DFT results

## monoclinic WInO4 (tungsten indium oxide) in P21/c
PET-OMAD-S (machine-learned potential) results
remark: without LO-TO splitting
highest-frequency Γ mode without LO–TO splitting: 781 1/cm

## monoclinic Pd6Au2Ag intermetallic in C2/m
SevenNet-l3i5 (machine-learned potential) results
remark: without LO-TO splitting
highest-frequency Γ mode without LO–TO splitting: 166 1/cm

## triclinic Pt7Ni4 intermetallic in P-1
SevenNet-0 (machine-learned potential) results
remark: without LO-TO splitting
highest-frequency Γ mode without LO–TO splitting: 197 1/cm

## tetragonal Rb2TiCl4Br2 in I4/mmm
PET-OMat-S (machine-learned potential) results
remark: without LO-TO splitting
highest-frequency Γ mode without LO–TO splitting: 320 1/cm